Calculated properties

Crystal  Space group  System  Theory  Remark  Result
TaN  P-6m2  Ru migration by the vacancy mechanism, on N's site, paired with a vacancy of N  DFT (r2SCAN)  not checked against measurements; activation energies built on it missed their lab check  migration barrier within the (001) plane 4.24 eV; E_m (3D), upper bound 5.21 eV; highest saddle-point energy for solute jumps, relative to the most stable solute–vacancy pair 1.88 eV
diamond (carbon)  -  V_C-mediated Si_C diffusion, path: the lowest for long-range travel, charge -2  hybrid DFT (HSE06)  -  migration energy ΔE_m 8.12 eV
beta-gallium oxide  C2/m  Au interstitial migration, path: the lowest for long-range travel along one line, charge +1  hybrid DFT (HSE06)  not checked against measurements  migration energy ΔE_m 0.69 eV; migration volume ΔV_m = ∂E_m/∂P 0.2 Å^3; strain derivative of the migration barrier for biaxial strain in the (001) plane (tensile positive) 12 meV/%; strain derivative of the migration barrier for uniaxial stress along [100] (tensile strain positive) -24 meV/%
cubic scandium trialuminide  Pm3̄m  Si diffusion via vacancies, occupying the Al lattice site, associated with a missing Al atom  optB86b-vdW on r2SCAN geometries  not checked against measurements; activation energies built on it missed their lab check  3D migration barrier 1.03 eV; highest saddle-point energy for solute jumps, relative to the most stable solute–vacancy pair 0.98 eV
4H-silicon carbide  P6₃mc  V_Si-mediated Ge_Si diffusion, path: the lowest for long-range travel, charge 0  DFT (PBEsol)  the pair may not be bound; not checked against measurements  migration energy ΔE_m 5.33 eV
Al3Zr  Pm-3m  interstitial Zr  DFT (r2SCAN)  this method missed its lab check on diffusion in compounds  migration energy ΔE_m 2.00 eV; diffusion activation energy Q, E_f + E_m, stoichiometric composition at 300 °C 5.47 eV
fluorite calcium fluoride  -  Li interstitial migration, path: the lowest for long-range travel, charge +1  DFT (r2SCAN)  not checked against measurements  migration energy ΔE_m 1.23 eV; migration volume ΔV_m = ∂E_m/∂P 9.8 Å^3; biaxial strain sensitivity of the activation energy for migration, (001) plane, tension positive, signed minimum over orientations -82 meV/%; maximum ∂E_m/∂ε_biax over orientations, (001) plane, tensile strain positive -78 meV/%; minimum strain derivative of the migration barrier over orientations, uniaxial stress along [110] (tensile strain positive) -66 meV/%; maximum strain derivative of the migration barrier over orientations, uniaxial stress along [110] (tensile strain positive) 25 meV/%
Pd2Si  P-62m  interstitial Si  RPBE  the same calculation in r2SCAN missed its lab check on diffusion in compounds; the crystal distorts easily, so it may depend on the cell  migration barrier along c 0.00 eV; activation energy for diffusion along c (formation + migration), stoichiometric crystal at 300 °C 0.47 eV